DFT results

Calculations on the N_O defect (next to 4 Sm) in Sm2Ru2O7 pyrochlore (1/28 substitution) with SevenNet-0 (machine-learned potential) yield a ΔE_sub of 4.5 eV. With GGA-PBEsol, we obtain for the (110) face of RbAg3Te2 in C2/m, monoclinic (13.0 Å thick film) an electron affinity of 3.3 eV.